First-principles data

Bi2Nb3S6 in P63/mcm / r²SCAN / density of states at the Fermi energy 0.34 per eV per atom
HgBi2 in P-3m1 / r2SCAN+rVV10 (remark: metallic, and in good metals electrons carry most of the heat) / bulk modulus divided by modulus of rigidity 2.22 / longitudinal sound velocity v_L 2.02 km s⁻¹ / shear-wave speed c_s 1.07 km s⁻¹ / Debye-averaged speed of sound 1.20 km s⁻¹ / Θ_D 112 K / amorphous limit of the lattice thermal conductivity 0.23 W m-1 K-1
AgCu3O4 in P42/m / r2SCAN shifted to the HSE06 gap / calculated absorption onset energy minus bandgap 0.35 eV / direct absorption onset at α = 10 μm⁻¹ 1.75 eV / absorption coefficient at 589 nm from direct transitions 39 per μm / ideal solar cell efficiency for a 0.5 μm thick absorber with direct absorption only 21.5 %
Cs4SrSn3Te9 in R3 / r2SCAN+rVV10 / V_zz at the Sr nucleus -1.24 ×10²¹ V/m² / EFG asymmetry parameter η at the Sr site 0.00 / absolute value of the nuclear quadrupole coupling constant of strontium 9.18 MHz / position of the highest-frequency peak in the strontium NQR spectrum 1.53 MHz / V_zz at the Sn nucleus 8.19 ×10²¹ V/m² / EFG asymmetry parameter η at the Sn site 0.84
Sr2LaPd in Cmcm / r²SCAN / number of electrons in occupied 5d states per La atom 2.5 / normalized first moment of the occupied La 5d projected density of states about E_F -1.28 eV / number of electrons in occupied 4f states per La atom 0.1 / normalized first moment of the occupied La 4f projected density of states about E_F -2.34 eV / number of electrons in occupied 4d states per Pd atom 9.4 / normalized first moment of the occupied Pd 4d projected density of states about E_F -3.34 eV
Mn3(AsO4)2 in P21/c / r2SCAN+U / hole effective mass at 4 degrees from the direction perpendicular to the ab plane 0.96 m_e / hole effective mass m_h* at 4° from [100] 9.6 m_e
CaMg2I6 in C2/m / r2SCAN+rVV10 / cell volume per atom 36 Å³ per atom
Pd2HfGe in Cmcm / r²SCAN / bare intraband plasma frequency ħω_p 4.18 eV / lowest unscreened intraband plasma energy over electric-field directions 3.18 eV / lowest plasmon energy 16.18 eV / solar absorptance α_s (opaque) 48 % / luminous transmittance of a 10 nm thick film 23 % / width of the energy range where the principal components of Re ε differ in sign 0.00 eV